Computed values

- ferroelectric orthorhombic HfO₂, N(O), 4-fold Hf-coordinated O site, mean distance 2.18 Å, total magnetic moment 1 μB for q = 0 and 0 μB for q = -1, metastable configuration for q = 0: HSE06 + one-dimensional multiphonon theory (remark: from an extrapolated curve; near or past the s-wave limit, so it only shows fast capture; depends on where the coupling is taken; such values missed their lab check badly, and real capture can be far faster) direct multiphonon hole capture cross-section at 300 K, charge state -1 2.7e-14 cm², direct multiphonon hole capture cross-section at 150 K, charge state -1 3.7e-14 cm², direct multiphonon hole capture cross-section at 450 K, charge state -1 2.3e-14 cm², hole capture coefficient Cp at 300 K by direct multiphonon capture, initial charge state -1 1.7e-07 cm³/s, Ea(σp) near 300 K, q = -1 before capture -0.01 eV
- slab model of the orthorhombic Pca21 Hf₀.₅Zr₀.₅O₂ (011) surface (free-standing, 8 cation layers), c as the polar axis, Hf and Zr alternating plane by plane, 3 O removed from each face of the 37 Å² slab cell with 2 F added for each one: one-shot HSE06 on r2SCAN+rVV10 orbitals and geometries (remark: not checked against measurements; the k-mesh can miss a band edge) EA of the negatively polarized surface 4.49 eV
- Si dangling bond (backed by three C) with added OH near the interface of Al2O3 on 4H-SiC(0001), interface 1 (Al₂O₃ on the silicon face, (0001), of 4H-SiC), 0.9 Å into the 4H-SiC: r2SCAN (remark: one site in one model; the site was built around H, so may be tight; a lower structure may be missing; its depth differs with its charge; not checked against measurements) energy released on binding a free OH radical (positive if bound), charge 0 throughout 5.90 eV, binding energy (positive if bound) relative to a free OH radical (Fermi level at the VBM of 4H-SiC) 4.77 eV, binding energy (positive if bound) relative to a free OH radical (Fermi level at mid-gap of 4H-SiC) 5.90 eV, binding energy (positive if bound) relative to a free OH radical (Fermi level at the CBM of 4H-SiC) 5.43 eV
- aqueous-phase reaction of F⁻ with SiH₂(SiH₃)-SiH₃ (Si cluster model) that breaks the Si-Si bond, 6 additional explicit H₂O, etchant at 1 mol L⁻¹, associative reaction path: ωB97M-V/C-PCM//B3LYP-D4 (remark: this method missed its lab check; the change with temperature is unreliable) log10 of the per-bond transition state theory rate in s⁻¹ at 80 °C in 1 M etchant -2.9
- wurtzite GaN, In(Ga)–Al(Ga) pair, charge 0, atom: N with 1 Al at 1.87 Å, 2 Ga at 1.93 to 1.94 Å and 1 In at 2.11 Å, 1.9 Å from the defect: r2SCAN QTAIM atomic charge of N in the ground state -1.79 e, change in N Bader charge relative to the perfect crystal -0.18 e
- amorphous SiO₂ with 4.1 nm⁻² Si-CH₃, one impact of a neutral 5 eV H atom, normal incidence, aimed 0.1 Å from the highest Si atom, on a line passing 1.28 Å from H 1.7 Å above the top and 1.40 Å from C 0.8 Å above the top, slab at 0 K, depth measured below the host's highest atom, negative above it: r2SCAN molecular dynamics (remark: one trajectory, not a mean; a learned potential made the glass) kinetic energy of the target slab 13.6 fs into the simulation 0.20 eV, kinetic energy of the target slab 14.1 fs into the simulation 0.25 eV, kinetic energy of the target slab 16.9 fs into the simulation 0.38 eV, kinetic energy of the target slab 19.2 fs into the simulation 0.31 eV, kinetic energy of the target slab 21.4 fs into the simulation 0.25 eV, kinetic energy of the target slab 62.2 fs into the simulation 0.27 eV
- indium gallium oxide (amorphous, 2 In per 1 Ga), Ga atom (bonded to 6 O; 2.55 Å from the defect) at interstitial H (charge -1; as a hydroxyl; nearest metals Ga at 2.6 Å, In at 2.7 Å, In at 2.7 Å, In at 2.8 Å and Ga at 3.0 Å): LAK on r2SCAN geometries (remark: such values missed their lab check; a learned potential made the glass; it may ionize in a larger cell; metals trap two of the electrons, and in HSE06 such forms are almost never as stable as charge +1; the sign means little, as η is near 1) NQCC C_Q for Ga-71 20.3 MHz
- transition state of the gas-phase oxidative addition IrCp + HI → IrHCpI, via the spin-triplet route: ωB97X-D3(BJ) length of the I-H bond being cleaved 1.65 Å, Mayer bond order of the breaking I–H bond 0.88, bond-forming Ir···I distance 2.59 Å, Mayer's bond order for the nascent iridium-iodine bond 0.64, bond-forming Ir···H distance 2.52 Å, Mayer's bond order for the nascent iridium-hydrogen bond 0.10
- rock-salt Zn₀.₆₇Mg₀.₃₃O with 4.17% Zr substitution and 4.17% compensating cation vacancies (both per cation site), zero stress, one Zn₂₈Mg₁₆Zr₂O₄₈ special quasirandom structure (SQS): LDA (remark: the same calculation in r2SCAN+rVV10 missed its lab check) total energy relative to the wurtzite structure -9.8 meV per formula unit
- missing In atom near the interface of Al₂O₃ on In₀.₅Ga₀.₅As(001) terminated by cations, site bound to 2 As and 3 O in In₀.₅Ga₀.₅As, 0.3 Å from interface 2, where its lower cation-terminated (001) face meets Al₂O₃: HSE06 (remark: one site in one model; one charge is only metastable; the defect moves or rebonds away from this site; includes a wider rearrangement of the stack; not converged with the cell's size; this method missed its lab check) (+1/0) charge transition level above the VBM of amorphous Al₂O₃ 2.75 eV, EC − Et (+1/0, a-Al₂O₃) 2.69 eV
- Al on Si's site with added H near the interface of nitrided SiO2 on the polar faces of 4H-SiC, 5.8 Å into 4H-SiC from interface 1, Si face (0001) of 4H-SiC against nitrided SiO₂: HISS (remark: one site in one model; not checked against measurements) energy required to remove the H atom to a free neutral atom at fixed defect charge 0 2.30 eV, energy required to remove the H atom to a free neutral atom at fixed defect charge -1 -0.85 eV, energy required to remove the bound H as a free atom when the Fermi level lies at the 4H-SiC valence band maximum (VBM) 2.59 eV, binding energy with respect to free atomic hydrogen for a mid-gap Fermi level in 4H-SiC (positive means favourable) 1.31 eV, binding energy relative to an isolated H atom with the Fermi level at the conduction band minimum of 4H-SiC (positive = bound) 0.67 eV
- SiMe4 adsorbed on Si(100)-(2×1), with one NH2 and one H on each dimer, and every NH2 on the same side of the row, associative (non-dissociative) adsorption at 0.85 nm⁻²: rev-vdW-DF2//r2SCAN+rVV10 (remark: not checked against measurements) Ead (negative values indicate attraction to the surface) -0.35 eV
- zinc blende ZnS (#216), V(S), total magnetization (μB): 0 for q = +2, 1 for q = +1: r2SCAN (remark: one charge is never the lowest (negative U); such values missed their lab check) relaxation energy in charge state +2, from the equilibrium geometry of charge state +1 1.02 eV, S (q = +2, from the q = +1 geometry) 80, effective phonon frequency ħΩ for charge state +2 in the +2/+1 configuration coordinate diagram 12 meV, relaxation energy in charge state +1, from the equilibrium geometry of charge state +2 0.86 eV, S (q = +1, from the q = +2 geometry) 66, effective phonon frequency ħΩ for charge state +1 in the +2/+1 configuration coordinate diagram 12 meV
- TiSi (#62), cobalt diffusion via vacancies, substituting for Ti, with an Ti vacancy partner, cell setting b < c < a: PBEsol on r2SCAN geometries (remark: not checked against measurements) vacancy–solute binding energy, positive for attraction 0.41 eV
- H interstitial in an amorphous In-Sn mixed oxide (In:Sn = 5:1 by moles of metal), structure 1, 155 atoms per cell: HISS (remark: a learned potential made the glass; the activation energy is too high, to judge by measurements on In-Ga-Zn oxides) percolation threshold energy for long-range hopping above the most stable site, charge state +1 1.67 eV
- gas-phase insertion pathway from SiHCl₃ + GeH₂ to GeH₂ClSiHCl₂: ωB97X-D3(BJ) bond length r(Si–Cl) (reactant 1, reacting bond) 2.03 Å, Mayer bond index for the Si-Cl bond that reacts in the first reactant 1.22, Si Hirshfeld charge (first reactant) 0.35 e
- t-ZrO₂ (001) slab in vacuum (P42/nmc, 6 cation layers), orientation given for a 3.6 × 3.6 × 5.2 Å bulk cell, each surface carrying 1 adsorbed NH₃ per 26 Å²: PBEsol on r2SCAN+rVV10 geometries (remark: not checked against measurements; the film left that phase as it relaxed, and what it became depends on the search; sensitive to the arrangement of H) magnitude of the vacuum-level offset between the two faces 0.00 eV
- Cl-passivated Ge(111) slab, one Cl per top Ge atom, with 1.6 Cl per square nanometre adsorbed on it, removal of one surface atom as GeCl2(g), 1.25 nm² surface cell: rev-vdW-DF2//r2SCAN+rVV10 (remark: not checked against measurements; a rebuilt layer, which a real surface needn't reach; an upper bound) energy of removal at the most favourable site found, using surface ligands where any are needed 0.84 eV
- amorphous In2O3, In atom (neighbours O at 2.10, 2.19, 2.20 and 2.39 Å; H at 1.75 Å; nearest metal In at 3.41 Å; 1.75 Å from the defect) at an O vacancy with one H 2.8 Å away (charge -1; as H on metal; the missing O was bonded to 4 In; the metals nearest to the vacant site are In at 1.8 Å, In at 2.1 Å, In at 2.1 Å, In at 2.6 Å and In at 3.7 Å): HSE06 on r2SCAN geometries (remark: such values missed their lab check, which had only other elements; a learned potential made the glass; it may ionize in a larger cell; metals trap two of the electrons, and in HSE06 such forms are almost never as stable as charge +1; the sign means little, as η is near 1) ¹¹⁵In quadrupolar coupling constant C_Q -462 MHz, EFG tensor asymmetry 0.91
- the reaction AlCl3* → AlCl2* + Cl* on Al/Ni-terminated NiAl(110) precovered with 3.0 (EtCp) per nm², 1.64 nm² cell: harmonic transition-state theory on r2SCAN+rVV10//rev-vdW-DF2 (remark: the same calculation in rev-vdW-DF2 missed its lab check on clean surfaces' barriers; any barrier to entering the layer is left out; may be too fast, as any rise to the separated fragments isn't counted) log10 of the reactive sticking coefficient at 300 °C, neglecting site blocking by the layer 0.0
- fcc Rh Σ11 (113)[11̄0] symmetric tilt GB with Ag at the boundary, 1.19 solute atoms/nm²: PBEsol (remark: the same calculation in r2SCAN missed its lab check) lowest segregation energy E_seg,min with respect to the most stable solute site in bulk Rh (negative if bound) -0.35 eV
- (001)-oriented anatase TiO₂ after surface hydroxylation (4.7 × 10¹⁴ terminal OH groups/cm²), C atom (in C2H8N, which has no bond to the surface; bonded to 3 H and N; one of 2 alike) of reacted HNMe2 (turned into C2H8N (with H from the slab, with no bond to the surface)), 0.78 nm⁻² coverage: r2SCAN on r2SCAN+rVV10 geometries (remark: the real surface's full reconstruction is left out; other products may be lower) Q_Bader of C (ground state) 0.42 e, final-state Bader charge of C, including the core-hole charge -0.74 e, number of electrons gained by the adsorbate on core-hole formation from Bader analysis, which overestimates the charge transfer 0.09, spread of the C 1s initial-state shifts across like atoms (highest minus lowest) 0.05 eV
- N₂H₄(ad) → 2 NH₂(ad) on Ru(0001) (CO precoverage: 9.8 nm⁻²), surface cell area 1.02 nm²: RPBE//rev-vdW-DF2 (remark: any barrier to entering the layer is left out) transition-state energy referenced to the vapour-phase reactant 0.04 eV
- monolayer PbGeSSe in the SnS structure (Ge, Se above, Pb, S below), displacement oriented along the diagonal, cell and atoms relaxed: r2SCAN (remark: not checked against measurements) E_tot w.r.t. the polar form 26.29 meV per 4-atom cell
- a-InGaZnO (In:Ga:Zn = 1:4:1), In atom (bonded to 5 O; 3.84 Å from the defect) at an O vacancy (charge 0; the missing O was bonded to 3 Ga; nearest metals Ga at 1.4 Å, Ga at 1.7 Å, Ga at 2.4 Å, Ga at 3.5 Å and In at 3.6 Å): HSE06 on r2SCAN geometries (remark: such values missed their lab check, which had only other elements; a learned potential made the glass) ¹¹⁵In quadrupolar coupling constant C_Q -294 MHz
- bare Cu(111), band of the C-C stretch of CH bonded to two C and Cu (mixed with the C-C stretch of CH bonded to two C; the lower in wavenumber of 2 such; one mode per cell) at the reacting site after the step RuCp2 → Ru(C5H5)* + C5H5*, 0.9 nm² cell: PBEsol (remark: the product may have lower forms) average bond length for the stretching mode 1.433 Å
- NH₂/NH-terminated β-Si₃N₄(0001) (6.0 NH₂/nm², 6.0 NH/nm²), etch step (*N)2(*NH)Si(CF3) + HF(g) → (*N)2(*NH)SiF + CHF3(g) (HF replacing CF3), 1.50 nm² surface cell: HSE06-D3(BJ)//r2SCAN+rVV10 with a CCSD(T) cluster correction (remark: not checked against measurements) ΔE_ads prior to reaction (< 0 when bound) -0.50 eV, ΔE (separated reactants → separated products) -1.86 eV, relative energy of the adsorbed product state (separated reactants = 0) -2.14 eV, energy required to desorb the volatile reaction product 0.28 eV
- a bilayer of BiTeCl (Cl-Bi-Te from the bottom) on BiTeCl (Te-Bi-Cl from the bottom) sliding from AbC AcB to AbC BaC stacking, sites lettered from the bottom, anions in capitals: LDA (remark: the same calculation in r2SCAN+rVV10 missed its lab check) shear domain wall width (Frenkel-Kontorova model) 2.60 nm
- rutile GeO₂ (#136), N(O), total magnetization (μB): 0 for q = +3, 1 for q = +2: r2SCAN (remark: it has rearranged away from the named sites; one charge is never the lowest (negative U); the same atoms are lower as another defect; one vibration describes it poorly; one charge would lose its carrier to a band; such values missed their lab check) effective phonon frequency ħΩ for charge state +3 in the +3/+2 configuration coordinate diagram 46 meV, effective phonon frequency ħΩ for charge state +2 in the +3/+2 configuration coordinate diagram 41 meV
- substitutional Co on the Si sublattice at the Σ9 (221)[11̄0] symmetric tilt boundary in fluorite CoSi₂, 0.79 solute atoms/nm²: RPBE (remark: not checked against measurements; a lower, rearranged form isn't counted) segregation energy at the most favourable site relative to the corresponding bulk CoSi₂ site, negative if bound -0.95 eV
- wurtzite AlN (P63mc), Zr on Al's site next to Zr on Al's site, charge +1, spin 1/2, about Cs symmetry, nucleus: N with 2 Al at 1.85 to 1.87 Å and 2 Zr at 2.06 to 2.07 Å, 2.06 Å from the atom with the most spin: DD-PBE0 on HSE06 geometries a_iso(¹⁴N) -1.38 MHz, ¹⁴N anisotropic hyperfine constant b (A∥ = a + 2b) 2.56 MHz, CQ(¹⁴N) 0.87 MHz, spin-up minus spin-down electron count in the atom's Voronoi cell 0.067 electrons
- c-BP, Nᵢ, net charge -1 per defect, number density 1 x 10^20/cm^3, scattering by free charge carriers excluded: r2SCAN + T-matrix and Boltzmann transport (remark: this method missed its lab check on dopants that give free carriers; rough, as an atom is too loosely held to be harmonic) mean phonon-defect scattering rate at 1.5 THz (force-constant perturbation only) 0.020 ns⁻¹, mean phonon-defect scattering rate at 2 THz (force-constant perturbation only) 0.073 ns⁻¹, mean phonon-defect scattering rate at 3 THz (force-constant perturbation only) 0.69 ns⁻¹, mean phonon-defect scattering rate at 4 THz (force-constant perturbation only) 19 ns⁻¹, mean phonon-defect scattering rate at 6 THz (force-constant perturbation only) 39 ns⁻¹, mean phonon-defect scattering rate at 8 THz (force-constant perturbation only) 78 ns⁻¹